First-principles data

crystal; space group; functional; remark; result
AuC2N3; Cmcm; r2SCAN; doubtful; hole mass (harmonic mean over directions) 0.792 m_e
ordered HfSi0.5Ge0.5; Pmc2_1; r2SCAN; -; density of states within about 0.2 eV of the Fermi level 0.185 states/eV per atom